r2SCAN-D4//ωB97X-D3(BJ) gives the gas-phase dissociative electron attachment e⁻ + GeH3Ph → GeH3⁻ + Ph (remark: not checked against measurements) a thermochemical reaction threshold ΔE(0 K) of 1.86 eV.
ωB97M-V//ωB97X-D3(BJ) predicts that the gas-phase dissociative electron attachment e⁻ + InMe2(NMe2) → InMe2⁻ + NMe2 (remark: not checked against measurements) has a thermochemical reaction threshold ΔE(0 K) of 1.46 eV.
r2SCAN-D4//ωB97X-D3(BJ) gives the gas-phase dissociative ionization e⁻ + PtMe2(cod) → PtMe(cod) + CH3⁺ + 2 e⁻ (cod: 1,5-cyclooctadiene) (remark: not checked against measurements) a thermochemical reaction threshold ΔE(0 K) of 13.02 eV.
r2SCAN-D4//ωB97X-D3(BJ) gives the gas-phase dissociative ionization e⁻ + TaF(NH2) → TaF + NH2⁺ + 2 e⁻ (remark: not checked against measurements; a ground state's spin is unsure) a thermochemical reaction threshold ΔE(0 K) of 15.83 eV.
CCSD(T)//ωB97X-D3(BJ) gives H atom elimination from MoHCl₃ upon gas-phase electron capture to leave the MoCl₃⁻ anion (remark: not checked against measurements) a thermochemical reaction threshold ΔE(0 K) of -0.08 eV.
r2SCAN-D4//ωB97X-D3(BJ) gives the gas-phase dissociative ionization e⁻ + ScH(NHMe)2 → Sc(NHMe)2⁺ + H + 2 e⁻ (remark: not checked against measurements) a thermochemical reaction threshold ΔE(0 K) of 8.46 eV.
B2GP-PLYP-D3(BJ)//ωB97X-D3(BJ) predicts that the gas-phase dissociative ionization e⁻ + AlMe(acac) → Al(acac) + CH3⁺ + 2 e⁻ (acac: acetylacetonato) (remark: not checked against measurements) has a thermochemical reaction threshold ΔE(0 K) of 11.67 eV.
PBE0-D3(BJ)//ωB97X-D3(BJ) gives the gas-phase dissociative electron attachment e⁻ + HfCp(OMe)3 → Hf(OMe)3 + Cp⁻ (remark: not checked against measurements) a thermochemical reaction threshold ΔE(0 K) of 2.32 eV.
ωB97M-V//ωB97X-D3(BJ) predicts that the gas-phase ion-pair formation e⁻ + AuMe(C2H4) → AuMe⁻ + C2H4⁺ + e⁻ (remark: not checked against measurements) has a thermochemical reaction threshold ΔE(0 K) of 10.90 eV.
B2GP-PLYP-D3(BJ)//ωB97X-D3(BJ) predicts that the gas-phase dissociative ionization e⁻ + InBr3(OMe2) → InBr2(OMe2)⁺ + Br + 2 e⁻ (remark: not checked against measurements) has a thermochemical reaction threshold ΔE(0 K) of 10.15 eV.
r2SCAN-D4//ωB97X-D3(BJ) predicts that the gas-phase dissociative ionization e⁻ + HfH(iPr)3 → Hf(iPr)3⁺ (rearranged) + H + 2 e⁻ (remark: not checked against measurements) has a thermochemical reaction threshold ΔE(0 K) of 8.37 eV.
CCSD(T)//ωB97X-D3(BJ) predicts that the gas-phase dissociative ionization e⁻ + PHMe → PMe⁺ + H + 2 e⁻ (remark: not checked against measurements) has a thermochemical reaction threshold ΔE(0 K) of 12.06 eV.
ωB97M-V//ωB97X-D3(BJ) predicts that the gas-phase dissociative ionization e⁻ + SiMe2(OtBu) → SiMe2⁺ + OtBu + 2 e⁻ (remark: not checked against measurements) has a thermochemical reaction threshold ΔE(0 K) of 11.41 eV.
PBE0-D3(BJ)//ωB97X-D3(BJ) gives dissociative ionization of gaseous CH₃Br into CH₃ + Br⁺ + 2 e⁻ by electron impact a thermochemical reaction threshold ΔE(0 K) of 14.69 eV.
r2SCAN-D4//ωB97X-D3(BJ) predicts that the gas-phase dissociative electron attachment e⁻ + SnFCl2 → SnFCl⁻ + Cl (remark: not checked against measurements) has a thermochemical reaction threshold ΔE(0 K) of 0.49 eV.
CCSD(T)//ωB97X-D3(BJ) gives dissociative ionization of gaseous CF₃CF₂CH₃ to C₂F₅⁺ + CH₃ + 2e⁻ by electron impact (parent molecule: 1,1,1,2,2-pentafluoropropane) a thermochemical reaction threshold ΔE(0 K) of 13.52 eV.
CCSD(T)//ωB97X-D3(BJ) gives the gas-phase dissociative electron attachment e⁻ + WO2(NMe2) → WO2⁻ + NMe2 (remark: not checked against measurements; spin-contaminated) a thermochemical reaction threshold ΔE(0 K) of 2.23 eV.
CCSD(T)//ωB97X-D3(BJ) gives gas-phase dissociative attachment (e + SiF(NH₂)₂ → NH₂ + SiF(NH₂)⁻) (remark: not checked against measurements) a thermochemical reaction threshold ΔE(0 K) of 2.79 eV.
PBE0-D3(BJ)//ωB97X-D3(BJ) gives the gas-phase ion-pair formation e⁻ + Zr(SiH3)Cl3 → Zr(SiH3)Cl2⁺ (rearranged) + Cl⁻ + e⁻ (remark: not checked against measurements) a thermochemical reaction threshold ΔE(0 K) of 8.61 eV.
PBE0-D3(BJ)//ωB97X-D3(BJ) predicts that the gas-phase dissociative electron attachment e⁻ + GaCpMe2 → GaCpMe⁻ (rearranged) + CH3 (remark: not checked against measurements) has a thermochemical reaction threshold ΔE(0 K) of 1.49 eV.
ωB97M-V//ωB97X-D3(BJ) predicts that gas-phase dissociative attachment (e + AlH₂(NiPr₂) → NiPr₂ + AlH₂⁻) (remark: not checked against measurements) has a thermochemical reaction threshold ΔE(0 K) of 2.94 eV.
B2GP-PLYP-D3(BJ)//ωB97X-D3(BJ) gives the gas-phase dissociative electron attachment e⁻ + AlH2(iPr) → AlH2⁻ + iPr (remark: not checked against measurements) a thermochemical reaction threshold ΔE(0 K) of 2.03 eV.
B2GP-PLYP-D3(BJ)//ωB97X-D3(BJ) gives the WCl₂Br₂ + Cl⁻ channel of DEA to gaseous WCl₃Br₂ (remark: not checked against measurements) a thermochemical reaction threshold ΔE(0 K) of -0.66 eV.
ωB97M-V//ωB97X-D3(BJ) gives gas-phase dissociative attachment (e + InO(OH) → OH + InO⁻) (remark: not checked against measurements) a thermochemical reaction threshold ΔE(0 K) of 0.77 eV.